r2SCAN+rVV10 gives a CuGaSe$_{2}$(110)/AlP(110) stack a work of separation W$_{sep}$ of 1.70 J/m^2, a shortest nearest-neighbor distance across the interface of 2.21 Å and an interface dipole of -0.0303 eV. r2SCAN+rVV10 predicts that Fe(110)/Ta-terminated ε-TaN-structured TaN(0001) has a work of separation W$_{sep}$ of 5.54 J/m^2, an adhesion work (no more than twice the surface energy of the metal) of 5.54 J/m^2, a Young's contact angle of 17.8 degrees and a vertical distance across the interface of 2.03 Å. r2SCAN+rVV10 with HSE06 band edges predicts that Pmn21 Cu2ZnSiS4(010) on Pnnm InS(010) has a band offset VBM(Cu$_{2}$ZnSiS$_{4}$) − VBM(InS) of 0.360 eV and a band offset CBM(Cu$_{2}$ZnSiS$_{4}$) − CBM(InS) of 1.17 eV. r2SCAN+rVV10 predicts that a Fe(100)/ThCl$_{4}$(001) stack has a shortest nearest-neighbor distance across the interface of 2.56 Å and an interface dipole of -0.267 eV. r2SCAN+rVV10 with HSE06 band edges gives Zn$_{2}$SnO$_{4}$(001) [spinel (100)] with a cubic NbN(100) overlayer (remark: this method failed a lab check: a barrier's change between two metals on one substrate) an E$_{c}$ − E$_{F}$ at the interface of -0.307 eV and an E$_{F}$ − E$_{v}$ at the interface of 3.12 eV. HSE06 + spin-orbit coupling predicts that the AlP/GaAs$_{0.5}$P$_{0.5}$ heterojunction on a (110) Al$_{0.9375}$Ga$_{0.0625}$P substrate has a band offset CBM(GaAs$_{0.5}$P$_{0.5}$) − CBM(AlP) of 0.546 eV, a band offset VBM(AlP) − VBM(GaAs$_{0.5}$P$_{0.5}$) of -1.01 eV, a calculated bandgap of AlP of 2.25 eV and a calculated bandgap of GaAs$_{0.5}$P$_{0.5}$ of 1.79 eV. r2SCAN+rVV10 with HSE06 band edges predicts that a NiBr$_{2}$(0001)/BaGeF$_{6}$(11$\bar{2}$0) stack has a band offset VBM(NiBr$_{2}$) − VBM(BaGeF$_{6}$) of 3.55 eV and a band offset CBM(NiBr$_{2}$) − CBM(BaGeF$_{6}$) of -1.72 eV. r2SCAN+rVV10 with HSE06 band edges gives a BiOCl(001)/Sr$_{2}$Ta$_{2}$O$_{7}$(010) stack a band offset VBM(BiOCl) − VBM(Sr$_{2}$Ta$_{2}$O$_{7}$) of -0.530 eV and a band offset CBM(BiOCl) − CBM(Sr$_{2}$Ta$_{2}$O$_{7}$) of -1.52 eV.